Simulation summary

MS1 gives CsK2MnSe4 (space group I-42m) (spins up-up-down) a largest local spin magnetic moment μ_spin of 2.053 Bohr magnetons and an energy difference ΔE with respect to the FM-initialised solution of -1.829 meV per Mn atom. r2SCAN meta-GGA gives Ga₂Ni₄GdLa (space group P6̄m2) a wavenumber of the lowest-lying optical phonon at the Brillouin zone centre (negative if imaginary) of 54.02 cm^-1.